DFT results

* PH3 on unpassivated, bare Cu(110), coverage 0.93 per nm², intact: r2SCAN+rVV10 surface preparation energy (distortion to the adsorption geometry) 0.03 eV, ΔE_def of the adsorbate 0.06 eV, adsorbate-surface interaction energy E_int at the adsorbed geometry -1.21 eV, nonlocal correlation contribution to the adsorption energy (dispersion) -0.23 eV, zero-point energy change upon adsorption (ΔZPE) 0.05 eV, maximum harmonic frequency of the adsorbate 2397 cm-1
* SiH2Cl2 on AlN(10-10) (F on every top Al, H on every top N, one each), coverage 1.08 per nm², intact: r2SCAN+rVV10 (remark: at best metastable, as a reacted form is lower in r2SCAN+rVV10) surface preparation energy (distortion to the adsorption geometry) 0.01 eV, ΔE_def of the adsorbate 0.01 eV, adsorbate-surface interaction energy E_int at the adsorbed geometry -0.52 eV, nonlocal correlation contribution to the adsorption energy (dispersion) -0.27 eV, zero-point energy change upon adsorption (ΔZPE) 0.02 eV, maximum harmonic frequency of the adsorbate 2306 cm-1
* CF4 adsorbed on a free monolayer of WS2, coverage 0.72 per nm², intact: r2SCAN+rVV10 surface preparation energy (distortion to the adsorption geometry) 0.00 eV, ΔE_def of the adsorbate 0.00 eV, adsorbate-surface interaction energy E_int at the adsorbed geometry -0.19 eV, nonlocal correlation contribution to the adsorption energy (dispersion) -0.15 eV, zero-point energy change upon adsorption (ΔZPE) 0.01 eV, maximum harmonic frequency of the adsorbate 1239 cm-1
* C2H4 on unpassivated, bare Ti(0001), coverage 0.84 per nm², intact: r2SCAN+rVV10 (remark: the slab's magnetism is unchecked; the slab's magnetism is probably much exaggerated; at best metastable, as a reacted form is lower in r2SCAN+rVV10) surface preparation energy (distortion to the adsorption geometry) 0.15 eV, ΔE_def of the adsorbate 2.77 eV, adsorbate-surface interaction energy E_int at the adsorbed geometry -5.25 eV, nonlocal correlation contribution to the adsorption energy (dispersion) -0.26 eV, zero-point energy change upon adsorption (ΔZPE) -0.03 eV, maximum harmonic frequency of the adsorbate 3004 cm-1
* iPrOH adsorbed on bare monoclinic HfO2(001), coverage 0.95 per nm², intact: r2SCAN+rVV10 (remark: the surface is metastable, as it has a lower form; at best metastable, as a reacted form is lower in r2SCAN+rVV10; a bond of the surface opens) surface preparation energy (distortion to the adsorption geometry) 0.54 eV, ΔE_def of the adsorbate 0.19 eV, adsorbate-surface interaction energy E_int at the adsorbed geometry -3.12 eV, nonlocal correlation contribution to the adsorption energy (dispersion) -0.38 eV
* SiH3(NMe2) adsorbed on amorphous Si3N4 with 4.3 F and 4.3 NH per nm², coverage 0.86 per nm², intact: r2SCAN+rVV10 (remark: one small patch, and a learned potential made the glass; the surface is metastable, as it has a lower form) surface preparation energy (distortion to the adsorption geometry) 0.02 eV, ΔE_def of the adsorbate 0.02 eV, adsorbate-surface interaction energy E_int at the adsorbed geometry -0.71 eV, nonlocal correlation contribution to the adsorption energy (dispersion) -0.32 eV
* Hf(NMe2)4 adsorbed on bare TaC(100), coverage 0.78 per nm², intact: r2SCAN+rVV10 surface preparation energy (distortion to the adsorption geometry) 0.75 eV, ΔE_def of the adsorbate 2.41 eV, adsorbate-surface interaction energy E_int at the adsorbed geometry -6.81 eV, nonlocal correlation contribution to the adsorption energy (dispersion) -1.33 eV